Calculated properties

Nb5PdPt4 (space group P4/mmm, No. 123) | r2SCAN | avg. Bader charge (Nb) 1.09 e | avg. Bader charge (Pd) -0.93 e | avg. Bader charge (Pt) -1.13 e
Cs2PtHgH6 (space group P-3m1, No. 164) | r2SCAN | basal-plane hole effective mass 3.8 m_0 | mh* (∥ c) 0.46 m_0
Sc3Zr2 (space group C2/c) | r2SCAN | E_form 0.01 eV per atom
K2FeF5 (space group Pnma) | r²SCAN+U | mean-field critical temperature 138 K | asymptotic Curie temperature -142 K | spin-wave bandwidth 14 meV | highest magnon speed 6.0 km/s | lowest magnon propagation speed 0.30 km/s [measured: K2FeF5 (Pna21): Curie-Weiss temperature = -125 K (powder, Curie-Weiss fit above 200 K)]
LaPtAl5 (space group P4/mmm, No. 123) | r2SCAN | mean La Bader volume 21.5 Å^3 | mean Pt Bader volume 40.4 Å^3 | mean Al Bader volume 14.9 Å^3
12R-PbI2 (space group R-3m, No. 166) | r²SCAN+rVV10 | formation energy relative to the convex hull 0.0 meV/atom | atomisation energy per atom 2.73 eV per atom | ρ 6.01 g/cm^3 | E_form (SOC) -0.644 eV per atom [measured: PbI2 (P-3m1): cohesive energy = 139.7 kcal/mol, density = 6.16 g/cm³ (specific gravity); PbI2 (trigonal, P-3m1): formation enthalpy = -175.5 kJ/mol (298 K)]
Ni2AuZn3 (space group P4/mmm, No. 123) | r2SCAN | absorption cross section per unit volume of a small sphere in water from 400 to 700 nm 22 μm²/μm³ | absorption cross section per unit volume of a small sphere in water from 700 to 1350 nm 4.7 μm²/μm³
NaCaCrH6 (space group F-43m) | HSE06 | calculated minimum direct band gap 4.86 eV
SrBi2O3(TeO3) (space group R3) | r2SCAN | me* (DOS) 4.8 m_0 | 300 K effective density of conduction-band states NC 2.6e+20 cm^-3 | gap to the next-higher conduction band 0.51 eV | effective mass of holes 1.6 m_0 | hole DOS effective mass 1.6 m_0 | effective DOS Nv (T = 300 K) 5.2e+19 cm^-3
CsH3 (space group Cmcm, No. 63) | r²SCAN shifted to the HSE06 gap | static refractive index n(0) 1.63 | high-frequency relative permittivity 2.66 | optical constant n at 589 nm 1.68 | long-wavelength refractive-index anisotropy 0.106 | birefringence Δn at 589 nm 0.129 | Abbe number (νd) 16
Mn2Os(CN)6 (space group P-31m) | HSE06 | calculated E_gap 4.23 eV
YRhCu (space group Cmcm, No. 63) | r2SCAN | reflectivity at 450 nm 54 % | reflectivity at 550 nm 53 % | reflectivity at 633 nm 52 % | reflectivity at 650 nm 53 %
Hf5IrZn4 (space group P4/mmm, No. 123) | r2SCAN | reflectivity at 450 nm 53 % | reflectivity at 550 nm 57 % | reflectivity at 633 nm 57 % | reflectivity at 650 nm 57 %
Rh2InGe (space group Pmmn, No. 59) | r2SCAN | interband part of Im ε(ω) at a photon energy of 0.5 eV 50 | interband part of Im ε(ω) at a photon energy of 0.75 eV 39 | interband part of Im ε(ω) at a photon energy of 1 eV 28 | interband part of Im ε(ω) at a photon energy of 1.25 eV 20 | interband part of Im ε(ω) at a photon energy of 1.5 eV 18 | interband part of Im ε(ω) at a photon energy of 2 eV 16
Y2Cu7Ga3 (space group P2/m) | r2SCAN | number of electrons in occupied 4p states per Ga atom 2.7 | gallium 4p band centre (filled states only, Fermi level at zero) -3.32 eV
WMoSe4 (space group Cmm2) | r²SCAN+rVV10 | avg. Bader charge (W) 1.18 e | avg. Bader charge (Mo) 1.05 e | avg. Bader charge (Se) -0.56 e
SrMg3SiN4 (space group I4_1/a, No. 88) | r2SCAN | mean Sr Bader volume 16.7 Å^3 | mean Mg Bader volume 5.2 Å^3 | mean Si Bader volume 3.5 Å^3 | mean N Bader volume 19.1 Å^3
BaCaGeS4 (space group P21/m) | r²SCAN+rVV10 | volume per atom 25.1 Å³ per atom
LaCuSnS3 (space group Pnma, No. 62) | HSE06 | calculated minimum direct band gap 1.47 eV | calculated energy gap including spin-orbit interaction 1.43 eV | calculated smallest same-k valence-to-conduction gap with SOC 1.43 eV
BaBSe3 (space group C2/m, No. 12) | r²SCAN+rVV10 | dip position in the reflection spectrum 460 nm | minimum reflectance of the dip 12 %
CaMg14Co (space group Pm, No. 6) | r2SCAN | minimum Mg–Co interatomic distance 2.87 Å | shortest Mg–Mg distance 2.95 Å | minimum Ca–Co interatomic distance 3.12 Å
YPtIn (space group P-62m, No. 189) | r2SCAN | avg. Bader charge (Y) 1.74 e | avg. Bader charge (Pt) -1.82 e | avg. Bader charge (In) 0.08 e
LaPd4Ga2 (space group P4_2/mnm, No. 136) | r2SCAN | real part of the dielectric function at 633 nm -6.3 | imaginary part of the dielectric function at 633 nm 23
Zn4NiSe5 (space group P1, No. 1) | r2SCAN | principal EFG component Vzz at the Ni site 6.12 ×10²¹ V/m² | Ni quadrupolar asymmetry parameter ηQ 0.46 | magnitude of e²qQ/h at the Ni site 24.0 MHz | highest nuclear quadrupole resonance frequency of nickel 12.4 MHz